Simulation summary

Task: estimate the DFT-r2SCAN result for TiS2 (P-3m1).
Answer: crystallographic density Dx 3.07 g/cc, formation energy with respect to competing phases -33 meV/atom and cohesive energy Ec 5.03 eV per atom
In experiments on it, the density is 3.242 g/cm³ (CdI2 type, single crystal, measured density) and the cohesive energy is 4.94 eV per atom (heats of formation).